DFT results

Calculations on Sn2S2SeTe (space group P21/m) with PBEsol yield a ΔHf of -0.3 eV per atom. Calculations on Rb3TaSeTe3 (space group Cmc21) (Cm order with 40% unlike pairs) with HSE06 yield a ΔHf of -1.0 eV per atom. With rMS-RPBEl, we obtain for NbCoCu4 (space group F-43m) (remark: doubtful: it includes the strain energy of another functional's geometry) a ΔHf of 0.1 eV per atom. Calculations on HfSTe (space group Aem2) with r2SCAN+rVV10 yield a ΔHf of -1.4 eV per atom. Calculations on CsMgP (space group P4/nmm) with r2SCAN yield a ΔHf of -0.8 eV per atom. Calculations on Pd2AgGe (space group P4/mmm) with PBEsol+SOC (remark: doubtful: it includes the strain energy of another functional's geometry) yield a ΔHf of -0.2 eV per atom. Calculations on Ir5Pt (space group Cmmm) with RPA@r2SCAN yield a ΔHf of 0.0 eV per atom. With PET-OMAD-S (machine-learned potential), we obtain for La5Ag4Zn (space group P4/mmm) (remark: doubtful: it relaxed to a cell whose proportions differ from the given one's by over 8%) a ΔHf of -0.3 eV per atom. Calculations on RuCo5 (space group Cmmm) with MACE-MPA-0 (machine-learned potential) yield a ΔHf of 0.1 eV per atom. With PBEsol, we obtain for ScTa3B4 (space group Pmm2) a ΔHf of -0.8 eV per atom. With r2SCAN, we obtain for Cu2Al2Se2TeS (space group P1) a ΔHf of -0.7 eV per atom. Calculations on Pt5AgP (space group P4/mmm) with MS1 yield a ΔHf of -0.2 eV per atom.